Computed values

When tetragonal Rh3Cr in #139 is calculated with r2SCAN, the density of states within about 0.2 eV of the Fermi energy is 1.084 states/eV per atom, the average band velocity magnitude at E_F is 4.060 10⁵ m/s, the spin polarisation near the Fermi level is 7.30 % and the max. atomic spin moment m_s is 2.786 μB.

We ran HSE06 on the tetragonal Al2CuAg3(110) surface in #99 (t_film = 4.3 Å) (remark: doubtful) and found that its density of states within about 0.2 eV of the Fermi energy is 0.336 states/eV per atom.